First-principles data

formula; symmetry; system; method; result
RuNiSi; F-43m; -; PBEsol; volume per atom 13.5 Å3/atom
MgCdS2; R3m, #160; -; PET-OMat-S (machine-learned potential); lowest optical-branch frequency at the BZ center (negative for an imaginary mode) 60.71 cm-1
In3GaTe4; P3m1, #156; -; PBE0@PBE; calculated direct band gap 1.328 eV
SnGeO4; Cmmm, #65; uniaxially strained by +1.6% along [100]; HSE06@PBE; calculated direct band gap 2.240 eV